{"formula": "Si(100)-(2×1), with one Cl on each dimer atom versus amorphous SiO2 with 4.1 OH per nm²", "case": "initial uptake of AsH3 with no inhibitor, precursor at 10 Pa", "xc": "transition-state theory on rev-vdW-DF2//r2SCAN+rVV10 (no better than guessing on published processes)", "remark": "this method missed its lab check on sticking probabilities; first steps on ideal surfaces, not a film's selectivity; one patch of a glass that a learned potential made; the limits are for a further step that takes 1 s or no time; the slab has a lower form; this approach missed its lab check on selectivity", "lower limit of log10 of the uptake rate on Cl-terminated Si over that on SiO2 (400 °C)": 5.4, "lower limit of log10 of the uptake rate on Cl-terminated Si over that on SiO2 (500 °C)": 4.6, "lower limit of log10 of the uptake rate on Cl-terminated Si over that on SiO2 (600 °C)": 4.0, "upper limit of log10 of the uptake rate on Cl-terminated Si over that on SiO2 (400 °C)": 8.1, "upper limit of log10 of the uptake rate on Cl-terminated Si over that on SiO2 (500 °C)": 7.0, "upper limit of log10 of the uptake rate on Cl-terminated Si over that on SiO2 (600 °C)": 6.1}